BeZrSi (P63/mmc): theory against experiment

Lattice constant c. Calculations give 7.152 Å with PBEsol and 7.249 Å with r2SCAN. In the lab it is 7.19 Å (filled NiAs type, X-ray diffraction) and 7.232 Å (B8_2).

Lattice constant a. Calculations give 3.715 Å with PBEsol and 3.727 Å with r2SCAN. Experiment gives 3.71 Å (filled NiAs type, X-ray diffraction) and 3.722 Å (B8_2).

Density. Calculations give 4.91 g/cm³ with r2SCAN+rVV10, 4.89 g/cm³ with r2SCAN, 4.87 g/cm³ with PBE and 4.983 g/cm³ with PBEsol. In the lab it is 4.95 g/cm³ (filled NiAs type, X-ray diffraction).